Computed values

Compound	Symmetry	Case	Theory	Result
monoclinic Sn3SeTe2	C2/c, No. 15	biaxially strained by -2.4% in the (001) plane	SOGGA	E_strain 6.393 meV/atom; average in-plane normal stress (+ tensile, − compressive) -1.352 GPa
rhombohedral MnTeS2	R-3m, No. 166	biaxially strained by -1% in the (0001) plane	DFT (LDA)	E_strain 1.980 meV/atom; average in-plane normal stress (+ tensile, − compressive) -1.804 GPa
rhombohedral Ti3VCrN5	R3m, No. 160	(0001)-plane biaxial strain: +2%, cell clamped out of plane	PET-OMat-S (machine-learned potential)	E_strain 13.54 meV/atom; average in-plane normal stress (+ tensile, − compressive) 11.27 GPa
orthorhombic Ag2HgGeSe4	Pmn21, No. 31	biaxially strained by -1% in the (001) plane	N12	E_strain 1.435 meV/atom; average in-plane normal stress (+ tensile, − compressive) -0.766 GPa
orthorhombic CdHgSSe	Ima2, No. 46	biaxially strained by +3% in the (001) plane	PET-OMAD-S (machine-learned potential)	E_strain 5.445 meV/atom; average in-plane normal stress (+ tensile, − compressive) 1.105 GPa
KMgBiI6	P312	+1.5% biaxial strain in the (0001) plane, other dimensions held	PET-OMAD-S (machine-learned potential)	E_strain 2.011 meV/atom; average in-plane normal stress (+ tensile, − compressive) 0.488 GPa
LiNbO3-type MgTiO3	R3c, No. 161	(0001)-plane biaxial strain: +2%, cell clamped out of plane	PET-MAD-S 1.6 (machine-learned potential)	E_strain 10.66 meV/atom; average in-plane normal stress (+ tensile, − compressive) 7.939 GPa
CaGaAsO	P63mc	+0.75% shear strain between [0001] and [1-100]	SevenNet-l3i5 (machine-learned potential)	E_strain 0.076 meV/atom; shear stress 0.170 GPa
orthorhombic SrCaMg2Zn2Ge4	C222, No. 21	[001] axis strained uniaxially by -2%	DFT (PBEsol)	E_strain 1.835 meV/atom; axial stress under uniaxial loading (tensile positive) -1.323 GPa
Rb3NbO4	I-42m	+4.5% biaxial strain in the (100) plane	vdW-DF-C09	E_strain 9.282 meV/atom; average in-plane normal stress (+ tensile, − compressive) 1.349 GPa
orthorhombic SnPb2TeO4Br2	Amm2, No. 38	biaxially strained by +1.2% in the (100) plane	PET-OMat-S (machine-learned potential)	E_strain 1.500 meV/atom; average in-plane normal stress (+ tensile, − compressive) 0.919 GPa
tetragonal MgHgGe2P4	I-4, No. 82	uniaxially strained by +2.4% along [001], zero transverse strain	SevenNet-0+D3(BJ) (machine-learned potential)	E_strain 2.888 meV/atom; axial stress under uniaxial loading (tensile positive) 1.736 GPa
tetragonal Al4SnGeTe2	I-4, No. 82	[110] axis strained uniaxially by -1.2%	MACE-MPA-0 (machine-learned potential)	E_strain 0.753 meV/atom; axial stress under uniaxial loading (tensile positive) -0.699 GPa
rhombohedral LaInS2	R-3m, No. 166	(0001)-plane biaxial strain: +3%, cell clamped out of plane	PET-OMat-S (machine-learned potential)	E_strain 15.04 meV/atom; average in-plane normal stress (+ tensile, − compressive) 2.622 GPa
hexagonal CsRbLa2O4	P-6m2, No. 187	uniaxially strained by -3% along [1-100], zero transverse strain	SevenNet-l3i5 (machine-learned potential)	E_strain 8.339 meV/atom; axial stress under uniaxial loading (tensile positive) -4.350 GPa
tetragonal WNi8	I4/mmm, No. 139	[100] axis strained uniaxially by -1.2%	PET-OMat-S (machine-learned potential)	E_strain 1.358 meV/atom; axial stress under uniaxial loading (tensile positive) -3.299 GPa